Calculated properties

- gas-phase reaction Ag(hfac)(CNMe) → Ag(hfac) + CNMe, CNMe: methyl isocyanide, hfac: hexafluoroacetylacetonato: PBE0-D3(BJ) Ag-C bond distance to the departing ligand in the reactant complex 2.011 Å, overall Wiberg-Mayer bond order between the leaving ligand and the rest of the complex 0.56, relaxed force constant (1/compliance constant) of the scissile bond 159 N/m, atoms-in-molecules (AIM) charge on the leaving ligand in the reactant 0.13 e, De to unrelaxed fragments 161 kJ mol⁻¹